compound; case; functional; remark; result
S at the coincidence interface of Ru(0001) with bcc Ta(110); one solute atom per 0.76 nm², matched at 6:5 surface cells, rotated by 19.5°, Ta strained by 0.2% and -1.8%; RPBE; "the same calculation in r2SCAN missed its lab check; an idealized interface, with no sites tried inside the Ta; the conductor would break within itself first"; Rice-Wang embrittlement energy per solute atom, signed negative for embrittlers and positive for cohesion enhancers, solute ending up on the Ta fracture surface -3.81 eV
Pt at the coincidence interface of Ru(0001) with β-Si3N4(0001); one solute atom per 1.58 nm², with Si3N4 strained 2.6% and 2.6% to fit a 25:3 surface-cell match at 30° rotation; r²SCAN; "this method missed its lab check; an idealized interface, with no sites tried inside the Si3N4; the fracture surfaces are metastable"; "Rice-Wang embrittlement energy per solute atom, signed negative for embrittlers and positive for cohesion enhancers, solute ending up on the Ru fracture surface -0.01 eV; W_sep(segregated) − W_sep(clean), solute on the Ru free surface 0.00 J/m²"
S at the coincidence-site interface formed by Ru(0001) and WC-structure TaN(0001) with N termination; one solute atom per 1.01 nm², with TaN strained 2.2% and 2.2% to fit a 16:13 surface-cell match at 13.9° rotation; RPBE; "the same calculation in r2SCAN missed its lab check; an idealized interface, with no sites tried inside the TaN; the fracture surfaces are metastable"; effect of solute on work of separation, per solute atom, Rice-Wang (positive = cohesion-enhancing, negative = embrittling), TaN-side fracture surface carrying the solute -1.54 eV
interstitial B at the coincidence interface of tetragonal MoSi2(110) with bcc Ta(110); 1 solute per 1.06 nm², 3:7 surface unit cell match, twist angle 24.7°, Ta strain 1.4% and -3.1%; PBEsol; "the same calculation in r2SCAN missed its lab check; an idealized interface, with no sites tried inside the Ta; the conductor would break within itself first"; effect of solute on work of separation, per solute atom, Rice-Wang (positive = cohesion-enhancing, negative = embrittling), MoSi2-side fracture surface carrying the solute 0.81 eV
B at the coincidence interface of Cu(111) with Al-terminated α-Al2O3(0001); one solute atom per 0.72 nm², matched at 13:4 surface cells, rotated by 13.9°, Al2O3 strained by -4.2% and -4.2%; RPBE; "the same calculation in r2SCAN missed its lab check; an idealized interface, with no sites tried inside the Al2O3; the cell's two interfaces act on each other across the thin layer; a lower, rearranged form isn't counted; the fracture surfaces are metastable"; Rice-Wang embrittlement energy per solute atom, signed negative for embrittlers and positive for cohesion enhancers, solute ending up on the Cu fracture surface 1.25 eV
Sn substituting for Al at the Σ5 (310)[001] symmetric tilt grain boundary in IrAl with the CsCl structure; area per solute atom of 0.85 nm²; r²SCAN; not checked against measurements; "Rice-Wang ΔW_sep per solute, most favorable free-surface site on either side of the fracture (< 0 embrittling) -1.23 eV; change in work of separation per unit area (solute at its most stable site on either fracture surface) -0.23 J/m²; free-surface segregation energy ΔE_seg^FS in IrAl, relative to the solute on a substitutional bulk site, for the most stable site on either fracture surface (negative = segregation favored) -3.26 eV"
interstitial N at the (112)[1-10] symmetric tilt grain boundary in θ-CuAl2; area per solute atom of 0.83 nm²; PBEsol; "not checked against measurements; it's nearly two separate defects in one place; on the faces it's nearly two separate defects; the fracture surfaces are metastable; may depend strongly on the coverage"; Rice-Wang ΔW_sep per solute, most favorable free-surface site on either side of the fracture (< 0 embrittling) -0.02 eV
substitutional Zr on the Rh site at the Σ3 (112)[1-10] symmetric tilt grain boundary of CsCl-type RhAl; area per solute atom of 0.87 nm²; PBEsol; not checked against measurements; Rice-Wang ΔW_sep per solute, most favorable free-surface site on either side of the fracture (< 0 embrittling) -1.64 eV
B at the coincidence interface of Rh(111) with Ti(0001); one solute atom per 1.00 nm², matched at 16:13 surface cells, rotated by 13.9°, Ti strained by 1.6% and 1.6%; PBEsol; "the same calculation in r2SCAN missed its lab check; an idealized interface, with no sites tried inside the Ti; a lower structure may exist; a lower, rearranged form on a fracture surface isn't counted; the conductor would break within itself first"; Rice-Wang embrittlement energy per solute atom, signed negative for embrittlers and positive for cohesion enhancers, solute ending up on the Ti fracture surface 0.93 eV
fluorine at the (0001)/(0001) ruthenium–titanium coincidence interface; 1 solute per 1.01 nm², 16:13 surface unit cell match, twist angle 13.9°, Ti strain 2.2% and 2.2%; RPBE; "the same calculation in r2SCAN missed its lab check; an idealized interface, with no sites tried inside the Ti; a lower structure may exist; a lower, rearranged form isn't counted; the conductor would break within itself first"; Rice-Wang embrittlement energy per solute atom, signed negative for embrittlers and positive for cohesion enhancers, solute ending up on the Ti fracture surface -2.28 eV
Au-doped Σ13 (510)[001] symmetric tilt grain boundary in bcc Mo; area per solute atom of 0.76 nm²; RPBE; only its sign in r2SCAN was checked against measurements; Rice-Wang ΔW_sep per solute, most favorable free-surface site on either side of the fracture (< 0 embrittling) -1.31 eV
H segregated to the coincidence interface between Cu(111) and Mo(110); 1 solute per 1.11 nm², 10:8 surface unit cell match, twist angle 5.3°, Mo strain 0.3% and -1.7%; RPBE; "the same calculation in r2SCAN missed its lab check; an idealized interface, with no sites tried inside the Mo; the conductor would break within itself first"; Rice-Wang embrittlement energy per solute atom, signed negative for embrittlers and positive for cohesion enhancers, solute ending up on the Cu fracture surface -0.19 eV
Pd at the (20-21)[1-210] symmetric tilt grain boundary in hcp Ru; one solute atom per 0.72 nm²; PBEsol; only its sign in r2SCAN was checked against measurements; free-surface minus interface segregation energy per solute atom (Rice-Wang, negative = embrittling), with the solute at its as-cleaved surface site -0.52 eV
Si at the Σ9 (114)[1-10] symmetric tilt grain boundary in fcc Cu; one solute atom per 1.08 nm²; r²SCAN; only its sign was checked against measurements; "Rice-Wang ΔW_sep per solute, most favorable free-surface site on either side of the fracture (< 0 embrittling) -0.23 eV; change in work of separation per unit area (solute at its most stable site on either fracture surface) -0.03 J/m²"
interstitial F at the coincidence interface of Al-terminated θ-CuAl2(001) with Ta-terminated WC-type TaN(0001); one solute atom per 1.08 nm², matched at 3:15 surface cells, rotated by 15°, TaN strained by 0.1% and -3.7%; RPBE; "the same calculation in r2SCAN missed its lab check; an idealized interface, with no sites tried inside the TaN; the conductor would break within itself first; the fracture surfaces are metastable"; effect of solute on work of separation, per solute atom, Rice-Wang (positive = cohesion-enhancing, negative = embrittling), TaN-side fracture surface carrying the solute -1.21 eV
Mn in place of Ru at the RuAl(110) / TaN(0001) (WC-type, Ta-terminated) coincidence interface; one solute atom per 1.51 nm², with TaN strained 1.6% and -0.5% to fit a 6:10 surface-cell match at 24.7° rotation; r²SCAN; "this method missed its lab check; an idealized interface, with no sites tried inside the TaN; the host has moments that may be an artifact; the conductor would break within itself first"; "effect of solute on work of separation, per solute atom, Rice-Wang (positive = cohesion-enhancing, negative = embrittling), RuAl-side fracture surface carrying the solute -0.66 eV; change in work of separation per unit area, solute on the RuAl fracture surface -0.07 J/m²"
Rh segregant at the coincidence interface between Cu(111) and β-Si3N4(0001); one solute atom per 0.50 nm², with Si3N4 strained -0.3% and -0.3% to fit a 9:1 surface-cell match at 0° rotation; r²SCAN; "this method missed its lab check; an idealized interface, with no sites tried inside the Si3N4; the conductor would break within itself first; the fracture surfaces are metastable; includes a transfer of charge that parted faces wouldn't have"; "effect of solute on work of separation, per solute atom, Rice-Wang (positive = cohesion-enhancing, negative = embrittling), Si3N4-side fracture surface carrying the solute 1.02 eV; change in work of separation per unit area, solute on the Si3N4 fracture surface 0.33 J/m²"
substitutional Ge at the Cu site of the coincident-site heterointerface between Al-terminated θ-phase CuAl2(001) and a two-layer graphene stack; area per solute 1.08 nm², commensurate at 3:20 surface cells, twist angle of 15°, in-plane strains of 3.5% and -0.4% in the graphene; RPBE+D4; "the same calculation in r2SCAN missed its lab check; an idealized interface, with no sites tried inside the graphene; its dispersion energy is unsure; its electronic state is unsure"; effect of solute on work of separation, per solute atom, Rice-Wang (positive = cohesion-enhancing, negative = embrittling), CuAl2-side fracture surface carrying the solute 0.04 eV
Cu substituting for Si at the coincidence interface of tetragonal MoSi2(110) with Ti(0001); one solute atom per 0.71 nm², matched at 4:9 surface cells, rotated by 0.1°, Ti strained by 2.8% and 2.5%; r²SCAN; "this method missed its lab check; an idealized interface, with no sites tried inside the Ti; a lower structure may exist; a lower, rearranged form isn't counted; the conductor would break within itself first"; "effect of solute on work of separation, per solute atom, Rice-Wang (positive = cohesion-enhancing, negative = embrittling), MoSi2-side fracture surface carrying the solute -0.96 eV; change in work of separation per unit area, solute on the MoSi2 fracture surface -0.22 J/m²"
Mo segregant at the Ta-terminated Rh(111)/WC-type TaN(0001) coincidence interface; one solute atom per 1.00 nm², with TaN strained 1.5% and 1.5% to fit a 16:13 surface-cell match at 13.9° rotation; RPBE; "the same calculation in r2SCAN missed its lab check; an idealized interface, with no sites tried inside the TaN; the conductor would break within itself first"; Rice-Wang embrittlement energy per solute atom, signed negative for embrittlers and positive for cohesion enhancers, solute ending up on the Rh fracture surface -0.44 eV
C substituting for Si at the coincidence interface of Si-terminated NiSi2(111) with Si-terminated 3C-SiC(111); one solute atom per 1.13 nm², matched at 9:13 surface cells, rotated by 13.9°, SiC strained by 2.9% and 2.9%; r²SCAN; "this method missed its lab check; an idealized interface, with no sites tried inside the SiC; the conductor would break within itself first"; "effect of solute on work of separation, per solute atom, Rice-Wang (positive = cohesion-enhancing, negative = embrittling), NiSi2-side fracture surface carrying the solute 1.46 eV; change in work of separation per unit area, solute on the NiSi2 fracture surface 0.21 J/m²"
Mn-substituted Mo site at the tetragonal MoSi2(110)–β-Si3N4(0001) coincidence-lattice interface; one solute atom per 0.53 nm², with Si3N4 strained 3.1% and 2.8% to fit a 3:1 surface-cell match at 29.9° rotation; PBEsol; "the same calculation in r2SCAN missed its lab check; an idealized interface, with no sites tried inside the Si3N4; the fracture surfaces are metastable"; effect of solute on work of separation, per solute atom, Rice-Wang (positive = cohesion-enhancing, negative = embrittling), MoSi2-side fracture surface carrying the solute 0.96 eV
germanium at the coincidence-lattice interface of copper (111) with the titanium-terminated (111) face of TiN; one solute atom per 0.66 nm², with TiN strained -2.4% and -2.4% to fit a 4:3 surface-cell match at 30° rotation; RPBE; "the same calculation in r2SCAN missed its lab check; an idealized interface, with no sites tried inside the TiN; the conductor would break within itself first"; Rice-Wang embrittlement energy per solute atom, signed negative for embrittlers and positive for cohesion enhancers, solute ending up on the Cu fracture surface -0.12 eV
Cl at the coincidence interface of Cu(111) with two sheets of 2H-MoS2; one solute atom per 1.04 nm², matched at 19:12 surface cells, rotated by 6.6°, MoS2 strained by -0.2% and -0.2%; rev-vdW-DF2; "the same calculation in r2SCAN missed its lab check; an idealized interface, with no sites tried inside the MoS2; includes a transfer of charge that parted faces wouldn't have"; effect of solute on work of separation, per solute atom, Rice-Wang (positive = cohesion-enhancing, negative = embrittling), MoS2-side fracture surface carrying the solute 0.32 eV
Ti impurity at the coincidence-matched Rh(111)/Ta(110) (bcc) heterointerface; 1 solute per 0.75 nm², 6:5 surface unit cell match, twist angle 19.5°, Ta strain -0.4% and -2.4%; r²SCAN; "this method missed its lab check; an idealized interface, with no sites tried inside the Ta; the host has moments that may be an artifact; the conductor would break within itself first"; "Rice-Wang embrittlement energy per solute atom, signed negative for embrittlers and positive for cohesion enhancers, solute ending up on the Rh fracture surface -0.47 eV; W_sep(segregated) − W_sep(clean), solute on the Rh free surface -0.10 J/m²"
S on the Ir site at the metastable IrAl(110)‖O-terminated α-quartz SiO2(0001) coincidence interface; one solute atom per 1.27 nm², with SiO2 strained 1.4% and -0.6% to fit a 10:6 surface-cell match at 0° rotation; RPBE; "the same calculation in r2SCAN missed its lab check; an idealized interface, with no sites tried inside the SiO2; the partner has distorted; the clean interface may be only metastable; the fracture surfaces are metastable; the conductor would break within itself first; the bare oxygen-rich face may have a lower form"; effect of solute on work of separation, per solute atom, Rice-Wang (positive = cohesion-enhancing, negative = embrittling), IrAl-side fracture surface carrying the solute -1.52 eV
substitutional P on the Sc sublattice at the Al3Sc(111)/Si-terminated 3C-SiC(111) coincidence interface; one solute atom per 1.16 nm², with SiC strained 4.1% and 4.1% to fit a 4:13 surface-cell match at 13.9° rotation; r²SCAN; "this method missed its lab check; an idealized interface, with no sites tried inside the SiC; the conductor would break within itself first"; "effect of solute on work of separation, per solute atom, Rice-Wang (positive = cohesion-enhancing, negative = embrittling), Al3Sc-side fracture surface carrying the solute 0.91 eV; change in work of separation per unit area, solute on the Al3Sc fracture surface 0.13 J/m²"
P at the Σ5 (210)[001] symmetric tilt grain boundary in bcc W; one solute atom per 0.90 nm²; RPBE; "only its sign in r2SCAN was checked against measurements; may depend strongly on the coverage"; free-surface minus interface segregation energy per solute atom (Rice-Wang, negative = embrittling), with the solute at its as-cleaved surface site -0.88 eV
WSi2 (C11b) (211) twin boundary with Mo on Si sites; area per solute atom of 0.85 nm²; r²SCAN; not checked against measurements; "Rice-Wang ΔW_sep per solute, most favorable free-surface site on either side of the fracture (< 0 embrittling) 0.17 eV; change in work of separation per unit area (solute at its most stable site on either fracture surface) 0.03 J/m²; free-surface segregation energy ΔE_seg^FS in WSi2, relative to the solute on a substitutional bulk site, for the most stable site on either fracture surface (negative = segregation favored) -3.09 eV"
Ir(111)/Ru(0001) (coherent interface, interfacial solute: P); 1 solute per 0.77 nm², 1:1 surface unit cell match, twist angle 0°, Ru strain 0.5% and 0.5%; r²SCAN; "this method missed its lab check; an idealized interface, with no sites tried inside the Ru; the conductor would break within itself first"; "Rice-Wang embrittlement energy per solute atom, signed negative for embrittlers and positive for cohesion enhancers, solute ending up on the Ru fracture surface -3.48 eV; W_sep(segregated) − W_sep(clean), solute on the Ru free surface -0.73 J/m²"
Nb-doped Mo(110)/bilayer graphene coincidence interface; area per solute 1.12 nm², commensurate at 16:22 surface cells, twist angle of 6.2°, in-plane strains of -0.1% and -2.6% in the graphene; RPBE+D4; "the same calculation in r2SCAN missed its lab check; an idealized interface, with no sites tried inside the graphene; its dispersion energy is unsure; its electronic state is unsure"; change in work of separation per solute atom (Rice-Wang model, solute left on the graphene surface, negative for embrittlement) 6.10 eV
Cl at the Ru(0001)/N-terminated wurtzite AlN(000-1) coincidence interface; one solute atom per 0.76 nm², with AlN strained 0.5% and 0.5% to fit a 4:3 surface-cell match at 30° rotation; PBEsol; "the same calculation in r2SCAN missed its lab check; an idealized interface, with no sites tried inside the AlN"; Rice-Wang embrittlement energy per solute atom, signed negative for embrittlers and positive for cohesion enhancers, solute ending up on the Ru fracture surface -4.02 eV